Relaxed structures from a DFT study of In on Al's site near the interface of amorphous Al2O3 on amorphous In3GaZn2O8

They can include metastable forms and reference structures, such as a clean host or a free molecule. Learned potentials proposed many of the starting structures, and made any amorphous part.

A periodic cell (Al51Ga10In31O158Zn20, charge -1, net moment 1 μB), relaxed in HSE06:
270
Lattice="11 0 0 0 11 0 0 0 26.1985" pbc="T T T"
O 7.538 9.474 0.218
O 0.326 10.064 0.184
In 8.229 3.545 0.382
In 2.576 3.746 0.647
O 5.522 7.193 0.594
Zn 6.947 0.241 0.783
Zn 3.601 0.334 0.761
O 9.245 5.179 1.004
Ga 5.73 5.309 1.023
O 5.987 3.202 1.113
In 3.454 7.472 1.083
O 1.3 7.717 1.12
In 9.383 9.092 1.05
O 3.86 5.227 1.397
In 0.105 6.006 1.408
Zn 0.048 2.409 1.604
O 9.173 2.269 1.683
O 3.262 9.669 1.734
O 3.291 2.029 1.908
Zn 1.323 9.713 1.943
O 1.046 3.967 2.261
O 5.86 0.139 2.395
O 9.463 7.497 2.378
O 8.857 10.504 2.543
O 0.858 0.785 2.557
In 5.354 2.132 2.746
O 6.532 5.663 2.717
Zn 8.472 5.733 2.709
O 3.89 7.258 3.142
Zn 4.098 5.168 3.405
Ga 10.318 0.074 3.494
Ga 2.339 1.526 3.471
Zn 8.864 2.712 3.518
O 0.559 6.489 3.591
O 0.25 9.434 3.638
In 4.229 9.422 3.586
O 7.152 1.963 3.931
O 9.434 4.492 4.008
Ga 10.203 7.731 4.088
In 7.241 10.697 4.118
O 4.717 3.502 4.155
O 6.121 8.926 4.161
O 3.504 0.323 4.285
In 0.633 4.421 4.308
Zn 2.295 7.086 4.299
In 6.406 6.892 4.543
O 10.033 1.483 4.585
O 2.646 5.248 4.821
O 1.759 2.559 4.888
O 8.526 7.132 4.956
O 2.901 8.685 5.237
Zn 1.149 9.484 5.426
O 8.818 10.173 5.545
In 6.287 2.893 5.586
O 6.845 4.998 5.651
O 10.809 8.085 5.887
Zn 4.334 0.48 6.031
O 6.347 0.479 5.974
In 8.945 4.979 6.047
In 3.098 3.866 6.215
O 5.142 6.927 6.225
O 0.087 4.869 6.282
In 9.133 1.057 6.443
Zn 1.145 1.568 6.531
O 4.504 2.368 6.588
O 8.088 2.957 6.722
In 8.839 8.391 6.761
O 1.092 10.639 6.928
Zn 0.335 6.575 7.096
In 3.849 8.208 7.112
Zn 5.853 5.482 7.287
O 10.562 2.089 7.441
O 9.304 6.434 7.637
O 4.34 10.241 7.59
O 2.116 2.798 7.765
O 1.729 7.755 7.907
O 7.189 8.732 7.949
O 4.162 4.679 8.041
In 6.452 10.74 7.98
Ga 0.875 9.454 8.296
O 8.347 0.581 8.355
In 4.014 2.491 8.676
In 7.754 2.801 8.802
O 5.957 1.686 8.943
O 6.817 4.856 8.908
O 10.152 9.184 8.963
In 0.354 2.997 9.078
O 4.409 7.928 9.168
Zn 8.617 5.67 9.282
O 9.435 3.903 9.704
In 6.569 8.018 9.806
In 3.985 10.016 9.803
O 3.333 0.981 9.919
Zn 2.171 7.521 9.875
O 1.849 9.607 9.876
In 4.719 5.266 9.989
In 9.278 0.097 10.122
O 6.119 10.041 10.219
O 10.931 1.266 10.255
O 1.734 3.795 10.41
Zn 1.59 0.457 10.621
O 8.463 7.172 10.589
Ga 10.076 8.116 10.553
O 4.561 3.29 10.69
O 0.425 6.909 10.678
O 7.983 1.75 10.843
Zn 5.939 1.774 10.947
O 3.142 6.327 11.059
O 5.938 6.463 11.165
Ga 2.953 2.883 11.568
O 9.634 9.625 11.624
In 9.077 3.204 11.748
In 1.355 5.326 11.832
O 3.876 9.435 11.948
O 2.18 1.359 12.273
Zn 5.818 10.16 12.297
Zn 7.724 6.517 12.431
In 4.496 7.401 12.358
O 5.505 0.988 12.61
O 10.837 3.568 12.581
O 7.845 4.552 12.722
O 6.383 8.406 12.825
O 2.845 4.151 12.883
Ga 10.308 9.99 13.334
O 0.725 8.828 13.42
O 10.287 0.851 13.472
Ga 1.014 1.535 13.643
In 2.723 9.606 13.652
O 0.637 5.715 13.751
O 3.354 7.557 14.018
O 5.565 3.433 14.176
Al 10.954 4.188 14.215
O 8.477 7.029 14.175
Ga 6.019 1.567 14.269
Al 7.251 3.986 14.287
O 7.806 2.267 14.408
Zn 3.838 4.191 14.457
O 1.67 0.091 14.615
In 7.252 8.642 14.699
O 0.997 2.908 14.828
O 6.438 10.609 14.792
In 0.742 7.364 14.871
O 9.351 9.866 14.928
O 9.603 4.415 15.299
In 9.209 1.078 15.386
O 7.139 5.27 15.517
Al 8.851 6.033 15.739
O 4.07 5.693 15.843
O 3.112 9.336 15.772
Al 3.69 7.589 15.867
O 5.636 7.627 15.956
O 5.33 1.513 16.095
O 10.134 7.301 16.145
O 3.063 3.476 16.332
O 2.028 6.846 16.326
Al 1.929 10.538 16.317
Al 6.242 0.047 16.491
Al 5.72 5.795 16.467
Al 9.706 8.971 16.485
Al 1.265 2.647 16.614
Al 2.452 5.161 16.746
O 10.439 2.104 16.758
O 7.986 8.636 16.759
O 7.928 0.402 16.93
O 0.321 9.772 16.905
O 2.082 1.143 16.962
Al 4.575 2.814 17.048
O 0.739 4.356 17.056
Al 9.798 3.76 17.207
O 5.645 4.176 17.403
O 8.864 5.284 17.532
Al 6.466 8.235 17.543
O 5.482 9.816 17.458
O 8.052 2.947 17.754
O 3.903 7.726 17.916
O 6.582 6.418 17.991
Al 7.288 4.511 18.067
O 2.598 10.252 18.241
Al 7.926 1.347 18.409
Al 4.073 9.384 18.383
O 4.164 2.01 18.536
O 2.593 5.293 18.5
Al 0.838 9.662 18.653
Al 2.518 1.141 18.778
O 1.436 2.618 18.804
Al 2.682 6.972 18.945
O 10.209 3.575 19.096
Al 1.084 4.416 19.058
O 6.459 0.668 19.162
O 1.316 8.045 19.15
O 10.132 9.16 19.215
O 6.754 8.534 19.301
O 9.318 0.977 19.425
O 0.055 5.819 19.439
O 0.783 0.262 19.525
Al 10.865 1.937 19.494
Al 7.194 6.811 19.708
O 7.484 4.786 19.857
Al 9.426 5.094 19.863
Al 10.642 7.489 19.877
Al 5.05 1.572 20.015
O 8.912 6.863 20.015
O 4.498 9.405 20.163
Al 9.462 10.411 20.244
Al 6.35 10.023 20.289
O 3.288 0.911 20.483
O 3.397 6.835 20.56
O 1.8 4.361 20.908
O 5.907 6.419 20.894
O 5.899 2.866 20.988
O 7.953 10.242 21.044
O 0.422 1.95 21.245
Al 6.127 4.666 21.303
Al 4.81 7.804 21.292
Al 0.947 0.242 21.425
O 5.551 0.4 21.386
O 2.03 9.843 21.534
Al 3.751 10.484 21.507
O 9.813 4.678 21.569
Al 2.915 5.536 21.636
O 0.117 7.484 21.597
O 10.402 10.45 21.708
O 6.138 8.833 21.977
Al 1.337 3.139 22.078
O 4.327 4.606 22.207
Al 6.5 1.709 22.314
Al 1.661 8.187 22.366
Al 0.07 5.793 22.46
O 3.595 8.329 22.574
Al 7.529 9.621 22.637
O 8.156 2.331 22.683
O 7.157 4.881 22.821
O 1.842 6.344 22.785
Al 8.818 4.167 22.948
O 2.717 2.461 23.02
O 0.579 4.08 23.315
O 3.945 10.95 23.293
O 0.991 0.449 23.413
O 8.95 8.942 23.443
Al 10.428 10.035 23.4
O 6.99 0.113 23.541
Al 4.116 3.427 23.506
O 5.554 2.406 23.683
O 9.752 5.92 23.697
O 0.708 8.836 23.841
Al 2.617 0.897 23.87
O 4.963 6.471 24.068
Al 6.508 5.79 24.212
Al 4.095 7.935 24.2
Al 8.559 1.578 24.252
Al 5.383 10.824 24.326
Al 9.2 7.412 24.372
O 9.81 0.351 24.541
O 9.321 3.394 24.588
O 7.506 7.15 24.805
O 5.331 9.126 24.807
Al 0.059 3.838 24.954
Al 0.508 0.6 25.341
O 3.987 3.399 25.291
O 2.769 8.055 25.333
O 2.323 0.622 25.543
O 7.443 1.81 25.624
Al 5.659 2.582 25.574
O 6.571 4.659 25.571
Al 0.97 8.414 25.599
O 5.167 0.772 25.814
O 0.421 2.317 25.839
O 10.215 7.782 25.755
Al 6.497 8.23 25.797
O 1.009 4.926 25.964

A periodic cell (Al52Ga10In30O158Zn20), relaxed in r2SCAN:
270
Lattice="11 0 0 0 11 0 0 0 26.1985" pbc="T T T"
O 7.529 9.481 0.243
O 0.32 10.079 0.208
In 8.239 3.53 0.381
In 2.551 3.754 0.641
O 5.539 7.178 0.626
Zn 6.905 0.241 0.789
Zn 3.573 0.344 0.756
O 9.219 5.189 1.018
Ga 5.729 5.287 1.039
O 5.966 3.204 1.142
In 3.459 7.467 1.093
In 9.385 9.108 1.073
O 1.303 7.742 1.151
O 3.851 5.228 1.417
In 0.085 6.034 1.412
Zn 0.044 2.421 1.62
O 9.174 2.249 1.702
O 3.265 9.684 1.736
O 3.29 2.034 1.917
Zn 1.327 9.713 1.959
O 1.036 3.981 2.269
O 5.854 0.114 2.432
O 9.453 7.498 2.417
O 0.865 0.791 2.567
O 8.868 10.506 2.588
Zn 8.464 5.727 2.727
In 5.337 2.126 2.783
O 6.525 5.64 2.755
O 3.922 7.276 3.163
Zn 4.125 5.192 3.415
Ga 10.339 0.084 3.52
Ga 2.344 1.532 3.479
Zn 8.872 2.729 3.528
O 0.575 6.513 3.622
In 4.28 9.454 3.568
O 0.27 9.441 3.668
O 7.161 1.968 3.937
O 9.447 4.503 4.025
Ga 10.209 7.742 4.129
In 7.278 10.699 4.146
O 4.71 3.525 4.208
O 6.153 8.928 4.216
O 3.547 0.358 4.293
In 0.653 4.438 4.322
Zn 2.312 7.124 4.303
O 10.04 1.5 4.606
In 6.428 6.89 4.567
O 2.664 5.285 4.828
O 1.773 2.566 4.899
O 8.553 7.132 5.021
O 2.945 8.71 5.254
Zn 1.184 9.492 5.437
In 6.325 2.88 5.623
O 8.858 10.155 5.586
O 6.871 4.992 5.672
O 10.853 8.091 5.93
Zn 4.356 0.47 6.048
O 6.384 0.483 6.003
In 8.974 4.994 6.078
In 3.165 3.865 6.175
O 0.119 4.862 6.316
O 5.179 6.922 6.266
In 9.178 1.042 6.478
Zn 1.188 1.58 6.55
O 4.533 2.347 6.609
O 8.138 2.954 6.745
In 8.888 8.396 6.848
O 1.134 10.648 6.941
Zn 0.394 6.569 7.109
In 3.893 8.222 7.138
Zn 5.904 5.482 7.315
O 10.61 2.066 7.489
O 4.355 10.262 7.611
O 9.362 6.429 7.69
O 2.146 2.837 7.75
O 1.781 7.753 7.927
O 4.207 4.694 8.045
O 7.215 8.725 8.028
In 6.478 10.746 8.022
Ga 0.916 9.453 8.305
O 8.398 0.558 8.393
In 4.03 2.525 8.692
In 7.816 2.79 8.835
O 5.99 1.715 8.934
O 6.869 4.847 8.921
O 10.186 9.163 8.965
In 0.406 3.038 9.095
O 4.432 7.963 9.227
Zn 8.655 5.668 9.327
O 9.469 3.895 9.736
In 3.996 10.054 9.841
O 3.319 1.02 9.935
Zn 2.282 7.501 9.878
In 6.641 8.113 9.949
O 1.855 9.623 9.901
In 4.795 5.25 10.004
In 9.341 0.068 10.172
O 6.124 10.149 10.232
O 10.932 1.337 10.339
O 1.806 3.806 10.422
Zn 1.584 0.474 10.643
O 8.553 7.192 10.612
Ga 10.185 8.107 10.59
O 4.612 3.285 10.713
O 0.531 6.901 10.698
Zn 5.976 1.725 10.927
O 8.003 1.684 10.869
O 3.22 6.304 11.083
O 6.048 6.437 11.163
Ga 3.004 2.863 11.592
O 9.889 9.623 11.67
In 9.172 3.072 11.789
In 1.398 5.331 11.898
O 3.857 9.451 11.961
O 2.198 1.349 12.304
In 4.595 7.415 12.325
Zn 7.825 6.419 12.377
Zn 5.729 10.257 12.479
O 5.381 1.094 12.605
O 10.909 3.654 12.57
O 7.923 4.489 12.683
O 6.45 8.508 12.666
O 2.848 4.131 12.917
O 10.203 0.89 13.38
Ga 10.481 9.972 13.452
Ga 0.948 1.545 13.594
In 2.624 9.447 13.629
O 0.668 8.53 13.714
O 0.656 5.752 13.883
O 3.48 7.516 13.98
O 8.449 7.01 14.109
Ga 5.951 1.707 14.227
O 5.598 3.564 14.162
Al 10.943 4.202 14.244
Al 7.342 4.025 14.297
O 7.768 2.261 14.386
Zn 3.864 4.295 14.457
O 1.364 10.924 14.495
In 7.25 8.627 14.622
O 6.363 10.562 14.693
O 0.944 2.871 14.82
Al 0.66 7.167 14.887
O 9.345 9.882 14.918
O 9.491 4.38 15.216
In 9.174 1.065 15.359
O 7.121 5.319 15.51
Al 8.832 6.053 15.712
O 3.115 9.383 15.704
Al 3.659 7.61 15.824
O 4.029 5.735 15.877
O 10.238 7.251 15.938
O 5.64 7.65 15.931
O 5.259 1.533 16.012
O 1.919 6.878 16.074
Al 1.849 10.5 16.241
O 3.009 3.512 16.305
Al 6.156 0.045 16.381
Al 9.764 8.899 16.39
Al 5.697 5.823 16.459
Al 1.241 2.644 16.606
Al 2.356 5.215 16.661
O 8.065 8.495 16.701
O 2.064 1.112 16.846
O 10.4 2.085 16.759
O 7.831 0.391 16.868
O 0.303 9.733 16.903
Al 4.526 2.844 17.006
O 0.656 4.374 16.974
Al 9.755 3.751 17.191
O 5.622 4.184 17.375
O 5.481 9.813 17.415
O 8.85 5.301 17.485
Al 6.514 8.249 17.502
O 8.025 2.948 17.723
O 3.807 7.741 17.837
Al 7.265 4.522 18.047
O 6.551 6.43 17.993
O 2.583 10.252 18.212
Al 4.063 9.385 18.345
Al 7.88 1.33 18.359
O 2.506 5.34 18.417
O 4.14 1.998 18.48
Al 0.819 9.655 18.647
Al 2.498 1.118 18.71
O 1.409 2.615 18.693
Al 2.663 6.983 18.946
Al 1.048 4.424 19.032
O 10.19 3.58 19.079
O 6.43 0.668 19.159
O 1.294 8.042 19.155
O 10.118 9.156 19.233
O 6.776 8.566 19.267
O 9.284 0.963 19.376
Al 10.835 1.926 19.438
O 0.023 5.821 19.447
O 0.77 0.269 19.485
Al 7.179 6.834 19.698
O 7.475 4.78 19.84
Al 9.401 5.089 19.885
Al 10.616 7.496 19.895
Al 5.018 1.582 19.984
O 8.889 6.864 20.035
O 4.488 9.395 20.137
Al 9.428 10.413 20.235
Al 6.337 10.039 20.272
O 3.264 0.917 20.442
O 3.399 6.819 20.537
O 1.809 4.339 20.859
O 5.899 6.429 20.884
O 5.87 2.872 20.967
O 7.927 10.262 21.057
O 0.41 1.96 21.194
Al 6.112 4.672 21.29
Al 4.793 7.805 21.291
Al 0.932 0.249 21.394
O 5.516 0.403 21.38
O 2.019 9.849 21.522
Al 3.739 10.502 21.485
O 9.795 4.67 21.585
Al 2.902 5.524 21.616
O 0.092 7.492 21.614
O 10.384 10.464 21.694
O 6.12 8.831 21.98
Al 1.329 3.133 22.051
O 4.319 4.613 22.201
Al 6.465 1.715 22.294
Al 1.649 8.189 22.37
Al 0.053 5.795 22.479
O 3.577 8.308 22.575
Al 7.517 9.611 22.643
O 8.131 2.312 22.675
O 7.144 4.873 22.815
O 1.831 6.333 22.768
Al 8.787 4.119 22.942
O 2.713 2.452 22.996
O 0.585 4.07 23.304
O 3.928 10.937 23.293
O 0.965 0.462 23.403
Al 10.425 10.047 23.391
Al 4.098 3.433 23.502
O 8.947 8.941 23.451
O 6.984 0.112 23.561
O 5.54 2.41 23.682
O 9.769 5.917 23.737
Al 2.597 0.893 23.86
O 0.706 8.845 23.852
O 4.954 6.455 24.095
Al 8.5 1.52 24.245
Al 6.506 5.779 24.218
Al 4.087 7.923 24.202
Al 5.363 10.815 24.338
Al 9.2 7.412 24.392
O 9.793 0.342 24.557
O 9.304 3.381 24.584
O 7.504 7.139 24.823
O 5.324 9.115 24.823
Al 0.038 3.86 24.943
O 3.968 3.405 25.293
O 2.762 8.052 25.342
Al 0.485 0.619 25.353
O 2.305 0.63 25.54
O 7.421 1.799 25.644
Al 5.647 2.599 25.582
O 6.558 4.626 25.569
Al 0.968 8.425 25.611
O 5.149 0.775 25.827
O 10.216 7.778 25.787
Al 6.497 8.224 25.816
O 0.418 2.344 25.854
O 0.986 4.959 25.959
